DFT results

crystal; symmetry; case; functional; remark; result
hydroxyl-terminated α-Al₂O₃(0001) (15.3 μ-OH/nm²); -; cell's unreacted O-H bonds (15, held in place) around the step O-H* + Hf(MeCp)2Me(OMe) → O-Hf(MeCp)2(OMe)* + CH4, supercell cross-section 1.4 nm²; PBEsol Born charges; "not checked against measurements; the product may have lower forms; rough, from few k-points"; total integrated IR intensity of their stretching bands after the step (out-of-plane polarization) 75 km/mol
M-phase (P21/c) ZrO₂ (011) film with 8 layers of metal ions and vacuum on both sides; -; 38 Å² surface cell, 1 × (one O swapped for 2 F) on each of the top and bottom faces; r2SCAN+rVV10; "not checked against measurements; the k-mesh can miss a band edge"; "ionization energy averaged over both surfaces 8.20 eV; average electron affinity (EA) of the top and bottom surfaces 3.95 eV; calculated E_gap (counting any surface states) 4.25 eV"
aqueous-phase scission of the Si-C linkage by OH⁻ in the Si(OH)F₂-CH₃ cluster representing an organosilicate low-κ dielectric; -; 3 added explicit waters, c(etchant) = 1 mol/L, along the associative path; B3LYP-D4/C-PCM; this method missed its lab check; Gibbs free energy increase at 25 °C between the two points that define the ωB97M-V barrier 157.3 kJ mol⁻¹
gas-phase reaction BiCl2(SH) → BiCl2 + SH; -; -; r2SCAN-D4//PBE0-D3(BJ); not checked against measurements; enthalpy of bond dissociation at 298 K 224.6 kJ mol⁻¹
anatase cell of 8 TiO₂ units with 1 In and 1 V occupying Ti positions; -; lowest arrangement found, stress-free, space group Cmm2, the ideal anatase cell's axes a ≤ b; LDA; "the same calculation in r2SCAN+rVV10 missed its lab check; the cell is polar, so this may be a frozen ferroelectric's response"; "wavenumber of the soft transverse optical phonon polarised along a 91 cm-1; ω_soft (E ∥ b) 245 cm-1; ω_soft (E ∥ c) 349 cm-1; relative weight of the soft mode in the phonon part of the permittivity (E ∥ a) 0.42; Δε_soft/ε_ion along b 0.58; fraction of the c-axis ionic permittivity due to the soft mode 0.23"
amorphous SiO2 with 4.1 OH per nm²; -; "reaction O-H* + MoO2Br2 → O-MoO2Br* + HBr at a full inhibitor layer of acetic acid (bound by AcOH + OH* → C2H3O2* + H2O; 3.4 per nm²), 1.45 nm² cell"; r2SCAN+rVV10; "one patch of a glass that a learned potential made; the slab has a lower form"; "Bader partial charge on the reacting O atom in the transition-state structure -1.44 e; Bader partial charge on the reacting H atom in the transition-state structure 0.39 e; Bader partial charge on the reacting Mo atom in the transition-state structure 2.53 e; Bader partial charge on the reacting Br atom in the transition-state structure -0.40 e"
the reaction Mo(CH2CHCH2)Cp(CO)2* → Mo(CH2CHCH)Cp(CO)2* + H* on Mo(110) precovered with 1.1 (Cp) per nm²; -; 1.75 nm² cell; harmonic transition-state theory on RPBE//rev-vdW-DF2; may be too fast, as any rise to the separated fragments isn't counted; log10 of the reactive sticking coefficient at 300 °C, neglecting site blocking by the layer 0.0
ligand exchange [Cu(H₂O)₆]²⁺ + C₂O₄²⁻ ⇄ [Cu(C₂O₄)(H₂O)₄]⁰ + 2 H₂O in aqueous medium; -; ligand, in any protonation state: oxalate; r2SCAN-D4/SMD//B3LYP-D4 with no outer waters; "the same calculation in ωB97M-V/SMD missed its lab check; the method's mean absolute error on like measurements is 8.8 log units"; log stability constant (log₁₀ K) at 25 °C 20.6
otherwise H-covered Si(110); -; band of the Si-H stretch of SiH bonded to three Si (3 modes per cell) at the reacting site after the step SiH2Cl2(g) → SiHCl2* + H* (at two bonded surface atoms (bare Si and bare Si)), 1.3 nm² cell; rev-vdW-DF2; the product may have lower forms; intensity-weighted band center in the harmonic approximation 2086 cm-1
isolated neutral F–Ni diatomic system; -; lowest-lying state found, measured from the free-atom dissociation limit; scalar-relativistic MP2; "not checked against measurements; less sure, as one determinant describes the pair poorly"; interaction energy at a separation of 1.5 Å -3.870 eV
Al-Ti compound Al₂Ti; No. 65; Alᵢ center, in the setting with a < b; PBEsol; the same calculation in r2SCAN missed its lab check on diffusion in compounds; "migration barrier along the a axis 0.06 eV; activation energy for diffusion along a (formation + migration), stoichiometric crystal at 300 °C 3.97 eV; activation energy for migration along [010] 1.73 eV; activation energy for diffusion along b (formation + migration), stoichiometric crystal at 300 °C 5.65 eV; activation energy for migration along [001] 0.06 eV; activation energy for diffusion along c (formation + migration), stoichiometric crystal at 300 °C 3.97 eV"
gaseous SnH3Et⁻; -; doublet, anion of: ethyltrihydridotin; ωB97X-D3(BJ); the ion is at best metastable; "net Hirshfeld charge on the Sn atom -0.09 e; q_min (Hirshfeld, one terminal H on central Sn) -0.21 e; max q_Hirshfeld(terminal H on central Sn) -0.17 e; ethyl group Hirshfeld charge q(Et) -0.33 e; integrated spin density on the Sn atom (Hirshfeld partitioning) 0.54; lowest net Hirshfeld spin on a single-atom hydrogen ligand of the tin center 0.00"